Simulation summary

At the r2SCAN+rVV10 level, a 4-cation-layer (0001) free-standing slab of La2O3 in the hexagonal P-3m1 phase (indexed on a 3.9 × 3.9 × 6.1 Å cell, 2×2 cell, with 1 × (3 O replaced by 2 N) on each face per 53 Å² cell) (remark: not checked against measurements) shows an average bond length of nitrogen bonded to 6 cations within the film of 2.69 angstrom and a film-interior average Bader charge of nitrogen bonded to 6 cations of -1.75 e.